With DFT (LDA), we obtain for cubic CaCl2 in Fm-3m an elastic constant C44 of 8.50 GPa, a Poisson's ratio (Hill average) of 0.346, a longitudinal speed of sound in a polycrystal of 5.249 km/s, a transverse speed of sound in a polycrystal of 2.549 km/s and an elastic Debye temperature of 299.0 K. When CaF2 (Fm-3m) is measured, the C44 is 33.9 GPa (fluorite, single crystal, 298 K), the Poisson's ratio is 0.284 (273.1 K, Hill average of single-crystal constants), the longitudinal speed of sound is 6.667 km/s (fluorite, 298 K, Hill average of single-crystal constants, pulse ultrasonic), the transverse speed of sound is 3.62 km/s (fluorite, isotropic polycrystalline average) and the Debye temperature is 474 K (fluorite, calorimetric). With DFT-PBEsol, we obtain for fluorite CaF2 an elastic constant C44 of 33.55 GPa, a Poisson's ratio (Hill average) of 0.292, a longitudinal speed of sound in a polycrystal of 6.652 km/s, a transverse speed of sound in a polycrystal of 3.602 km/s and an elastic Debye temperature of 504.9 K. With PET-OMat-S (machine-learned potential), we obtain for hexagonal Ti2YN in P63/mmc an elastic constant C44 of 19.79 GPa, a Poisson's ratio (Hill average) of 0.330, a longitudinal speed of sound in a polycrystal of 5.088 km/s, a transverse speed of sound in a polycrystal of 2.562 km/s and an elastic Debye temperature of 334.5 K. With PET-OMAD-S (machine-learned potential), we obtain for Mg2PI in R-3m an elastic constant C44 of 15.48 GPa, a Poisson's ratio (Hill average) of 0.270, a longitudinal speed of sound in a polycrystal of 4.649 km/s, a transverse speed of sound in a polycrystal of 2.609 km/s and an elastic Debye temperature of 303.4 K. With MACE-MPA-0 (machine-learned potential), we obtain for CuRu3 in P-6m2 an elastic constant C44 of 96.91 GPa, a Poisson's ratio (Hill average) of 0.292, a longitudinal speed of sound in a polycrystal of 6.111 km/s, a transverse speed of sound in a polycrystal of 3.312 km/s and an elastic Debye temperature of 461.6 K. When Nb2CAs (P63/mmc) is measured, the Debye temperature is 520 K (211 MAX phase, calorimetric). Calculations on Nb2CAs MAX phase with PET-OMAD-S (machine-learned potential) yield an elastic constant C44 of 162.4 GPa, a Poisson's ratio (Hill average) of 0.260, a longitudinal speed of sound in a polycrystal of 6.703 km/s, a transverse speed of sound in a polycrystal of 3.816 km/s and an elastic Debye temperature of 523.2 K. Calculations on L21 YCu2In with DFT-PBEsol yield an elastic constant C44 of 50.48 GPa, a Poisson's ratio (Hill average) of 0.308, a longitudinal speed of sound in a polycrystal of 4.434 km/s, a transverse speed of sound in a polycrystal of 2.336 km/s and an elastic Debye temperature of 299.6 K. With PET-MAD-S 1.6 (machine-learned potential), we obtain for trigonal Hf2TiC3 in P-3m1 an elastic constant C44 of 185.6 GPa, a Poisson's ratio (Hill average) of 0.184, a longitudinal speed of sound in a polycrystal of 6.643 km/s, a transverse speed of sound in a polycrystal of 4.133 km/s and an elastic Debye temperature of 596.5 K. Calculations on tetragonal TiCoCu2 in P4mm with PET-OMat-S (machine-learned potential) yield an elastic constant C44 of 67.77 GPa and a Poisson's ratio (Hill average) of 0.403. Calculations on rhombohedral CaCP2 in R-3m with SevenNet-l3i5 (machine-learned potential) (remark: doubtful: it relaxed to a cell whose proportions differ from the given one's by over 8%) yield an elastic constant C44 of 5.07 GPa, a Poisson's ratio (Hill average) of 0.410, a longitudinal speed of sound in a polycrystal of 5.402 km/s, a transverse speed of sound in a polycrystal of 2.106 km/s and an elastic Debye temperature of 237.2 K. Calculations on tetragonal WGeSi in I4mm with PET-OMAD-S (machine-learned potential) yield an elastic constant C44 of 151.7 GPa, a Poisson's ratio (Hill average) of 0.195, a longitudinal speed of sound in a polycrystal of 6.020 km/s, a transverse speed of sound in a polycrystal of 3.706 km/s and an elastic Debye temperature of 503.4 K. With DFT-PBEsol, we obtain for cubic LuRu in Pm-3m an elastic constant C44 of 51.93 GPa, a Poisson's ratio (Hill average) of 0.315, a longitudinal speed of sound in a polycrystal of 4.130 km/s, a transverse speed of sound in a polycrystal of 2.146 km/s and an elastic Debye temperature of 273.9 K. Experiment gives Ag (Fm-3m) a C44 of 46 GPa (single crystal, 300 K), a Poisson's ratio of 0.37 (fcc), a longitudinal speed of sound of 3600 m/s, or 3.6 km/s (typical value), a transverse speed of sound of 1610 m/s (298 K) and a Debye temperature of 210 K (calorimetric, from specific heat at very low temperatures). With DFT (LDA), we obtain for fcc Ag an elastic constant C44 of 59.06 GPa, a Poisson's ratio (Hill average) of 0.372, a longitudinal speed of sound in a polycrystal of 4.130 km/s, a transverse speed of sound in a polycrystal of 1.862 km/s and an elastic Debye temperature of 247.9 K. With PBEsol+D3(BJ), we obtain for rock-salt LuS an elastic constant C44 of 23.80 GPa, a Drude plasma energy (mean over directions) of 7.608 eV, a resistivity times mean free path, ρλ (mean over directions) of 8.972 10⁻¹⁶ Ω m², a Poisson's ratio (Hill average) of 0.300, a longitudinal speed of sound in a polycrystal of 4.560 km/s and a transverse speed of sound in a polycrystal of 2.436 km/s. With rev-vdW-DF2, we obtain for cubic LiRhIn2 in Fm-3m an elastic constant C44 of 60.05 GPa, a Poisson's ratio (Hill average) of 0.332, a longitudinal speed of sound in a polycrystal of 4.109 km/s, a transverse speed of sound in a polycrystal of 2.059 km/s and an elastic Debye temperature of 265.5 K. Calculations on SrCAs2 in R-3m with rev-vdW-DF2 yield an elastic constant C44 of -2.36 GPa.